First-principles data

formula  space group  case  method  remark  result
BaAg2Al2  I4/mmm  -  r2SCAN meta-GGA  -  a 4.482 Å; length of lattice vector c 11.90 Å
W8Mo  I4/mmm  (110) surface, 20.0 Å film  DFT (PBEsol)  -  work function Φ 4.9 eV
Au2 Cu1 Sn4  C2/m, no. 12  neutral Sn self-interstitial, cell size N_atoms = 28  HSE06 hybrid DFT  -  average DOS within approximately ±0.4 eV of the Fermi level 0.330 states/eV per atom
Ni2AuIn  P4/mmm  Cu substituting for Au, 1 in 8  r2SCAN meta-GGA  doubtful: the average over energy may be far from the value at the Fermi level itself, and can even change the other way  average DOS within approximately ±0.4 eV of the Fermi level 0.534 states/eV per atom
Ca1 Fe2 La1 O6  Pmn21, no. 31  Y atom occupying a La lattice site, 1 of 4 replaced  DFT (PBEsol)  doubtful  substitutional energy 0.2 eV
Ir1 Ti1 V2  F-43m, no. 216  Cr atom occupying a vanadium lattice site (next to 4 Ti and 4 V), 1 of 16 replaced  r2SCAN meta-GGA  -  a 6.051 Å; average nearest-neighbor distance at the 8-coordinate dopant site 2.602 Å; atomic volume change ΔΩ/Ω0 -0.353 %
Ag2 Au3  I4/mmm, no. 139  -  EAM (force field)  -  shear modulus (VRH average) 32.66 GPa; modulus of elasticity (Hill average) 90.85 GPa; elastic modulus C11 203.6 GPa; elastic modulus C12 97.83 GPa; elastic modulus C13 124.3 GPa; elastic modulus C33 154.0 GPa
ScZnIn  P63mc  (11-20) surface, 8.9 Å film  HSE06 hybrid DFT  doubtful: it includes the strain energy of another functional's geometry  surface energy γ 1.3 J/m^2
Pb3 Yb1  Pm-3m, no. 221  (111)-oriented surface, 5.6 Å thick  r2SCAN meta-GGA  -  work function Φ 3.5 eV
Al1 La3 Mg1  Cmcm, no. 63  -  HSE06 hybrid DFT  -  average DOS within approximately ±0.2 eV of the Fermi level 0.723 states/eV per atom
C1 Zr3  R-3m, no. 166  (11-20)-oriented surface, 4.9 Å thick  r2SCAN meta-GGA  -  mean NN distance 2.386 Å; distance between the top and bottom atomic planes of the slab 3.145 Å; minimum nearest-neighbour distance 2.137 Å
C1 Hf1 N1 Ta1  P3m1, no. 156  (11-20)-oriented surface, 6.2 Å thick  r2SCAN+D3(BJ)  -  work function Φ 3.9 eV